{"formula": "Ta7Nb", "sg": "I4/mmm", "case": "Zr substituting for Ta (site 1 of 3), 7.14% Zr", "xc": "HSE06 hybrid DFT", "N(E) within ~0.4 eV of EF [states/eV per atom]": 1.144}